r2SCAN+rVV10 predicts that Pd_Ni (next to 2 Au and 10 Ni) in Ni₈Au (I4/mmm) (6.25% Pd) has a density of states within about 0.4 eV of the Fermi level of 1.052 states/eV per atom, a spin polarisation near the Fermi level of -72.22 %, a net spin moment of the cell of 11.65 μB and a largest spin moment on one atom of 0.845 μB.
OFR2 predicts that V_Mg⁰ (site 2 of 2) in Mg₃MoN₄ (C2/m) (48-atom cell, from the pure elements) (remark: doubtful: it includes the strain energy of another functional's geometry) has a defect formation energy of 6.02 eV.
rev-vdW-DF2 predicts that ordered GeSe₀.₅Te₀.₅ (Pmc2₁) has a hole mass (harmonic mean over directions) of 0.290 m_e.
r²SCAN predicts that BaAg₂SnSe₃Te (P1) (remark: doubtful) has a computed widest gap near the Fermi level of 0.524 eV.
r2SCAN+SOC predicts that Hg substituting for Ag (next to 10 Ag and 2 Al) in Ag2Al (P2/m) (1 in 16) has a density of states within about 0.4 eV of the Fermi level of 0.242 states/eV per atom.
HSE predicts that a (101̄1)-oriented TiIr₃ surface (P6₃/mmc) (9.6 Å film) (remark: doubtful: it includes the strain energy of another functional's geometry) has a surface energy of 3.14 J/m².
CAM-B3LYP gives ordered Ga₀.₆₂₅Al₀.₃₇₅P₀.₆₂₅As₀.₃₇₅ (P1) a computed widest gap near the Fermi level of 3.805 eV and a computed gap between filled and empty levels of 3.805 eV.
HISS predicts that a (001)-oriented LaZnGa₃ surface (P2₁/m) (22.8 Å film) has a computed band gap of 0.00 eV.
mBEEF gives a (112̄0)-oriented NiAl₅ surface (P3̄m1) (8.4 Å film) a work function of 4.15 eV.
OFR2 predicts that a neutral Pd vacancy (next to 4 Se and 2 Te) in Pd2TeSe3 (Pc) (24-atom cell, from the pure elements) (remark: doubtful: it includes the strain energy of another functional's geometry) has a defect formation energy of 0.71 eV.
HSE predicts that a (110)-oriented β-barium hexafluorozirconate surface (12.6 Å film) has a computed band gap of 8.57 eV.
HISS gives a (110)-oriented HfMoO₄ surface (I4₁/amd) (5.3 Å film) a net moment of 0.33 μB per atom.
HSE gives Mg₇InCu₂Ga₂ (I2₁2₁2₁) (far pair) (remark: doubtful: it includes the strain energy of another functional's geometry) an interaction energy of the pair (negative for attraction) of 0.082 eV.
r2SCAN+D3(BJ) gives V_Se⁰ (site 2 of 2) in TiPt₂S₂Se₄ (P3̄m1) (36-atom cell) a mean outward shift of the defect site's first shell of neighbours of 0.018 Å and a largest shift of a host atom of 0.062 Å.
HSE predicts that Se_Te in CuZn₂GaTe₄ (I4̄2m) (1 in 20) has a computed widest gap near the Fermi level of 1.709 eV and a computed gap between filled and empty levels of 1.709 eV.
GGA-PBEsol predicts that the (111) surface of cubic Ca2Sn (Fm-3m) (8.6 Å film) has an ionization potential of 3.04 eV.
optB86b-vdW predicts that V_Si⁰ (next to 2 Ge, 1 Si and 1 Sn) in ordered Si₀.₅Ge₀.₃₇₅Sn₀.₁₂₅ (Amm2) (32-atom cell, from the pure elements) (remark: doubtful: it includes the strain energy of another functional's geometry) has a defect formation energy of 0.63 eV.
GGA-PBEsol gives SrMgAu5 (I-4m2) a density of states within about 0.4 eV of the Fermi level of 0.342 states/eV per atom.
DFT-LDA gives ordered MgSe₀.₅Te₀.₅ (R3̄m) a lowest optical phonon at the zone centre (negative if imaginary) of 82.40 cm⁻¹.
r2SCAN+D3(BJ)-ATM gives a neutral Ru vacancy (site 1 of 2) in TiRu3O8 (P2/m) (48-atom cell) a density of states within about 0.4 eV of the Fermi level of 0.510 states/eV per atom.
GGA-PBEsol predicts that a (001)-oriented PtAu₈ surface (I4/mmm) (8.1 Å film) has a surface energy of 1.30 J/m².
HSE predicts that a neutral H interstitial in ScF3 (R-3c) (32-atom cell, Sc-rich) (remark: doubtful: it includes the strain energy of another functional's geometry) has a defect formation energy of 2.37 eV.
RS-DDH predicts that S_O in K₃WO₃F₃ (R3) (1 in 9) has a computed widest gap near the Fermi level of 6.326 eV and a computed gap between filled and empty levels of 6.326 eV. In experiments on undoped K3WO3F3 (monoclinic, Cm), the band gap is 4.3 eV (298 K, minimum energy of interband transitions).
r²SCAN gives PbAl₂SnO₆ (Amm2) a mean electron mass of 0.61 electron masses.